transition-state theory on HSE06-D3(BJ)//r2SCAN+rVV10 gives the reaction Hf(NMe2)4 → HfC8H24N4(H)* (in which the surface's O-H bond parts, with what it took from the surface in brackets; Hf(NMe2)4 = tetrakis(dimethylamido)hafnium) at a full inhibitor layer of FC6H4NH2 (bound by FC6H4NH2 + OH* → C6H5NF* + H2O; 3.3 per nm²), less one molecule per cell, on amorphous HfO2 with 6.7 OH per nm² (1.19 nm² cell, gas at 10 Pa) (remark: not checked against measurements; from a constrained structure, not a true saddle; one patch of a glass that a learned potential made; with estimated vibrations) a log10 of the first-order rate constant for reaction of the adsorbed species, in s⁻¹, at 250 °C of 8.6.

r2SCAN+rVV10 predicts that the reaction [CH3O]* + Mo(cht)(CO)3 → [CH3O]Mo(cht)(CO)2* + CO (Mo(cht)(CO)3 = tricarbonyl(cycloheptatriene)molybdenum) at a full inhibitor layer of trimethoxy(propyl)silane (bound by Si(nPr)(OMe)3 → SiC5H13O2* + CH3O*; 1.7 per nm²), less one molecule per cell, on bare TiN(100) surface (1.78 nm² cell) (remark: a spectator ligand has slipped on or left its metal; an unconfirmed saddle) has a qB(reacting O, TS) from Bader charge analysis of -1.19 e, a qB(reacting Mo, TS) from Bader charge analysis of 1.37 e and a qB(reacting C, TS) from Bader charge analysis of 0.57 e.